Simulation summary

When Ca9Te2SeC9 (No. 189) is calculated with DD-PBE0, the calculated bandgap energy is 1.83 eV.

We ran hybrid DFT (HSE06) on Pb3GeSe4 (I4/mmm) (on the lattice of Pb3SnSe4) and found that its calculated bandgap energy is 0.66 eV.

We ran v2-sregTM on PdNiY2Si (No. 44) and found that its calculated bandgap energy is 0.00 eV.

We ran r²SCAN+D3(BJ) on C16H16N2Te4 (No. 2) and found that its calculated bandgap energy is 0.74 eV.

When GaMn3Hf2 (No. 166) (under an applied pressure of 5 GPa) is calculated with hybrid DFT (HSE06), the calculated bandgap energy is 0.00 eV.

When PbCdF6 (No. 148) is calculated with r²SCAN+D3(BJ), the calculated bandgap energy is 2.19 eV.

When Sr4Zr3HfO12 (P4/mmm) (at 2 GPa) is calculated with HSEsol, the calculated bandgap energy is 4.85 eV.

We ran DFT (PBEsol) on Bi2Ni2Ra (No. 139) and found that its calculated bandgap energy is 0.00 eV.